Calculated properties

the Ni-doped Σ7(111) twist grain boundary in fcc Cu (most stable site, one solute atom per 1.16 nm²) was studied in DFT-r2SCAN, where its shortest Ni-Cu distance from the solute equals 2.51 Å, its q_Bader of the Ni solute equals -0.08 e and its Voronoi volume of the Ni solute equals 11.2 Å3.